DFT results

PBEsol gives KLiN₂Sn (P4̄m2) (remark: without LO-TO splitting) a highest zone-center phonon of 554 cm-1.
EAM (force field) predicts that CoCu3 (R-3m) (remark: without LO-TO splitting) has a highest zone-center phonon of 290 cm-1.